Simulation summary

Boltzmann transport at a constant relaxation time (r²SCAN's bands fitted to HSE06's, with spin-orbit coupling) predicts that trigonal KZr₂SbSe₆ (P3̄1m) (temperature: 600, bands: hse06, doping: 21) has a Seebeck coefficient at 600 K and a hole concentration of 10²¹ cm⁻³ in the constant relaxation time approximation of 95 uV/K, an inertial (conductivity) effective mass at 10²¹ holes/cm³ and 600 K of 1.05 m0, a Fermi surface complexity factor at a hole concentration of 10²¹ cm⁻³ and 600 K of 2.1, a p-type power factor maximised over carrier concentration at 600 K for a 10 fs scattering time of 36.5 μW/(cm K²), a peak thermoelectric power factor (PF) for holes along the most favourable axis at 600 K with a constant relaxation time of 10 fs of 54.7 μW/(cm K²) and a peak σS² along the most favourable axis relative to σS² along the least favourable axis at equal p-type doping (600 K) of 93.8.

Boltzmann transport at a constant relaxation time (r²SCAN's bands fitted to HSE06's, with spin-orbit coupling) gives cubic Ca₂ReAgH₆ (Fm3̄m) (temperature: 600, bands: hse06, doping: 21) a Seebeck coefficient at 600 K and a hole concentration of 10²¹ cm⁻³ in the constant relaxation time approximation of 213 uV/K, an inertial (conductivity) effective mass at 10²¹ holes/cm³ and 600 K of 7.20 m0, a Fermi surface complexity factor at a hole concentration of 10²¹ cm⁻³ and 600 K of 0.6, a p-type power factor maximised over carrier concentration at 600 K for a 10 fs scattering time of 17.7 μW/(cm K²), a peak thermoelectric power factor (PF) for holes along the most favourable axis at 600 K with a constant relaxation time of 10 fs of 17.7 μW/(cm K²) and a peak σS² along the most favourable axis relative to σS² along the least favourable axis at equal p-type doping (600 K) of 1.0.